{"formula": "isolated neutral Lu–Os diatomic system", "case": "lowest electronic state found, classical scattering by the repulsive part of the potential, by centre-of-mass energy", "xc": "scalar-relativistic CCSD(T)", "remark": "not checked against measurements; less sure, as one determinant describes the pair poorly", "momentum transfer cross-section σmt at a collision energy of 100 eV [Å²]": 4.95, "momentum transfer cross-section σmt at a collision energy of 300 eV [Å²]": 3.41}
{"formula": "isolated neutral Sc–Pt diatomic system", "case": "lowest electronic state found, classical scattering by the repulsive part of the potential, by centre-of-mass energy", "xc": "scalar-relativistic Hartree-Fock", "remark": "not checked against measurements", "momentum transfer cross-section σmt at a collision energy of 100 eV [Å²]": 4.21, "momentum transfer cross-section σmt at a collision energy of 300 eV [Å²]": 2.71, "momentum transfer cross-section σmt at a collision energy of 1000 eV [Å²]": 1.54, "momentum transfer cross-section σmt at a collision energy of 3000 eV [Å²]": 0.820}
{"formula": "isolated neutral Ti–Cr diatomic system", "case": "lowest electronic state found, classical scattering by the repulsive part of the potential, by centre-of-mass energy", "xc": "scalar-relativistic CCSD(T)", "remark": "not checked against measurements; less sure, as one determinant describes the pair poorly", "momentum transfer cross-section σmt at a collision energy of 100 eV [Å²]": 2.85, "momentum transfer cross-section σmt at a collision energy of 300 eV [Å²]": 1.78, "momentum transfer cross-section σmt at a collision energy of 1000 eV [Å²]": 0.980, "momentum transfer cross-section σmt at a collision energy of 3000 eV [Å²]": 0.478}
{"formula": "isolated neutral Zn–Nb diatomic system", "case": "lowest electronic state found, classical scattering by the repulsive part of the potential, by centre-of-mass energy", "xc": "scalar-relativistic PBE0", "remark": "not checked against measurements", "momentum transfer cross-section σmt at a collision energy of 100 eV [Å²]": 4.11, "momentum transfer cross-section σmt at a collision energy of 300 eV [Å²]": 2.53, "momentum transfer cross-section σmt at a collision energy of 1000 eV [Å²]": 1.40, "momentum transfer cross-section σmt at a collision energy of 3000 eV [Å²]": 0.754}
{"formula": "an isolated pair of neutral Cl and Ru atoms", "case": "lowest electronic state found, classical scattering by the repulsive part of the potential, by centre-of-mass energy", "xc": "scalar-relativistic MP2", "remark": "not checked against measurements", "momentum transfer cross-section σmt at a collision energy of 100 eV [Å²]": 3.70, "momentum transfer cross-section σmt at a collision energy of 300 eV [Å²]": 2.35, "momentum transfer cross-section σmt at a collision energy of 1000 eV [Å²]": 1.24, "momentum transfer cross-section σmt at a collision energy of 3000 eV [Å²]": 0.602}
{"formula": "isolated neutral Al–La diatomic system", "case": "lowest electronic state found, classical scattering by the repulsive part of the potential, by centre-of-mass energy", "xc": "scalar-relativistic CCSD(T)", "remark": "not checked against measurements", "momentum transfer cross-section σmt at a collision energy of 100 eV [Å²]": 4.55, "momentum transfer cross-section σmt at a collision energy of 300 eV [Å²]": 2.51, "momentum transfer cross-section σmt at a collision energy of 1000 eV [Å²]": 1.23}
{"formula": "isolated neutral Au–Pb diatomic system", "case": "lowest electronic state found, classical scattering by the repulsive part of the potential, by centre-of-mass energy", "xc": "scalar-relativistic CCSD(T)", "remark": "not checked against measurements", "momentum transfer cross-section σmt at a collision energy of 100 eV [Å²]": 6.23, "momentum transfer cross-section σmt at a collision energy of 300 eV [Å²]": 4.17}
{"formula": "an isolated pair of neutral Be and Al atoms", "case": "lowest electronic state found, classical scattering by the repulsive part of the potential, by centre-of-mass energy", "xc": "scalar-relativistic ωB97M-V", "remark": "not checked against measurements", "momentum transfer cross-section σmt at a collision energy of 100 eV [Å²]": 1.55, "momentum transfer cross-section σmt at a collision energy of 300 eV [Å²]": 0.734, "momentum transfer cross-section σmt at a collision energy of 1000 eV [Å²]": 0.267, "momentum transfer cross-section σmt at a collision energy of 3000 eV [Å²]": 0.0832}
{"formula": "an isolated pair of neutral O and V atoms", "case": "lowest electronic state found, classical scattering by the repulsive part of the potential, by centre-of-mass energy", "xc": "scalar-relativistic Hartree-Fock", "remark": "not checked against measurements", "momentum transfer cross-section σmt at a collision energy of 100 eV [Å²]": 1.99, "momentum transfer cross-section σmt at a collision energy of 300 eV [Å²]": 1.19, "momentum transfer cross-section σmt at a collision energy of 1000 eV [Å²]": 0.578, "momentum transfer cross-section σmt at a collision energy of 3000 eV [Å²]": 0.238}
{"formula": "isolated neutral Ni–Mo diatomic system", "case": "lowest electronic state found, classical scattering by the repulsive part of the potential, by centre-of-mass energy", "xc": "scalar-relativistic ωB97M-V", "remark": "not checked against measurements", "momentum transfer cross-section σmt at a collision energy of 100 eV [Å²]": 3.70, "momentum transfer cross-section σmt at a collision energy of 300 eV [Å²]": 2.38, "momentum transfer cross-section σmt at a collision energy of 1000 eV [Å²]": 1.37, "momentum transfer cross-section σmt at a collision energy of 3000 eV [Å²]": 0.737}
{"formula": "isolated neutral In–Ta diatomic system", "case": "lowest electronic state found, classical scattering by the repulsive part of the potential, by centre-of-mass energy", "xc": "scalar-relativistic CCSD(T)", "remark": "not checked against measurements", "momentum transfer cross-section σmt at a collision energy of 100 eV [Å²]": 5.48}
{"formula": "an isolated pair of neutral Cs and Ir atoms", "case": "lowest electronic state found, classical scattering by the repulsive part of the potential, by centre-of-mass energy", "xc": "scalar-relativistic CCSD(T)", "remark": "not checked against measurements; less sure, as one determinant describes the pair poorly", "momentum transfer cross-section σmt at a collision energy of 1000 eV [Å²]": 2.26, "momentum transfer cross-section σmt at a collision energy of 3000 eV [Å²]": 1.27}
{"formula": "isolated neutral K–Co diatomic system", "case": "lowest electronic state found, classical scattering by the repulsive part of the potential, by centre-of-mass energy", "xc": "scalar-relativistic MP2", "remark": "not checked against measurements; far from CCSD(T), as second order isn't enough", "momentum transfer cross-section σmt at a collision energy of 100 eV [Å²]": 2.93, "momentum transfer cross-section σmt at a collision energy of 300 eV [Å²]": 1.79, "momentum transfer cross-section σmt at a collision energy of 1000 eV [Å²]": 0.975, "momentum transfer cross-section σmt at a collision energy of 3000 eV [Å²]": 0.470}
{"formula": "isolated neutral Be–Lu diatomic system", "case": "lowest electronic state found, classical scattering by the repulsive part of the potential, by centre-of-mass energy", "xc": "scalar-relativistic MP2", "remark": "not checked against measurements; less sure, as one determinant describes the pair poorly", "momentum transfer cross-section σmt at a collision energy of 100 eV [Å²]": 2.36, "momentum transfer cross-section σmt at a collision energy of 300 eV [Å²]": 1.30, "momentum transfer cross-section σmt at a collision energy of 1000 eV [Å²]": 0.603, "momentum transfer cross-section σmt at a collision energy of 3000 eV [Å²]": 0.266}
{"formula": "isolated neutral Ar–Zn diatomic system", "case": "lowest electronic state found, classical scattering by the repulsive part of the potential, by centre-of-mass energy", "xc": "scalar-relativistic ωB97M-V", "remark": "not checked against measurements", "momentum transfer cross-section σmt at a collision energy of 100 eV [Å²]": 3.38, "momentum transfer cross-section σmt at a collision energy of 300 eV [Å²]": 1.94, "momentum transfer cross-section σmt at a collision energy of 1000 eV [Å²]": 1.01, "momentum transfer cross-section σmt at a collision energy of 3000 eV [Å²]": 0.488}
{"formula": "an isolated pair of neutral Ga and Te atoms", "case": "lowest electronic state found, classical scattering by the repulsive part of the potential, by centre-of-mass energy", "xc": "scalar-relativistic r²SCAN", "remark": "not checked against measurements", "momentum transfer cross-section σmt at a collision energy of 100 eV [Å²]": 4.54, "momentum transfer cross-section σmt at a collision energy of 300 eV [Å²]": 2.91, "momentum transfer cross-section σmt at a collision energy of 1000 eV [Å²]": 1.64, "momentum transfer cross-section σmt at a collision energy of 3000 eV [Å²]": 0.858}